When W8NbMo (P-1) is calculated with MN15-L (remark: doubtful), the density of states within about 0.2 eV of the Fermi level is 0.443 states/eV per atom.
When ZrNi4Sn (F-43m) is calculated with HSE12+SOC, the density of states within about 0.2 eV of the Fermi level is 0.599 states/eV per atom.
We ran r2SCAN on Mo3GeSi2 (P4/mmm) (on the lattice of Ru3GeSi2) and found that its density of states within about 0.2 eV of the Fermi level is 0.899 states/eV per atom, its Drude plasma energy (mean over directions) is 7.478 eV, its Drude plasma energy (in the basal plane) is 7.735 eV, its Drude plasma energy (along c) is 6.936 eV, its resistivity times mean free path, ρλ (mean over directions) is 5.051 10⁻¹⁶ Ω m² and its resistivity times mean free path, ρλ (in the basal plane) is 4.636 10⁻¹⁶ Ω m².
When TaWS2Se2 (P3m1) is calculated with TASK, the density of states within about 0.2 eV of the Fermi level is 0.391 states/eV per atom.